Computed values

Q: What does r²SCAN+rVV10 give for InSbTe2 [R3m]?
A: The density is 6.24 g cm⁻³, the energy relative to competing phases is 135 meV/atom, the crystal binding energy relative to isolated atoms is 2.77 eV atom⁻¹ and the total DOS at the Fermi energy is 0.05 per eV per atom.

Task: estimate the DFT (r2SCAN) result for CuMn2O6 [P-31m].
Answer: density 5.37 g cm⁻³, energy relative to competing phases 115 meV/atom, crystal binding energy relative to isolated atoms 4.44 eV atom⁻¹ and total DOS at the Fermi energy 0.65 per eV per atom